Calculated properties

When CsInBr3 (space group I4/m) is calculated with DD-r²SCANH with spin-orbit coupling, the excess of the least direct gap over the band gap by DD-r2SCANH is 0.68 eV.
We ran DD-r²SCANH with spin-orbit coupling on TlCuThSe3 (space group Cmcm) and found that its excess of the least direct gap over the band gap by DD-r2SCANH is 0.11 eV.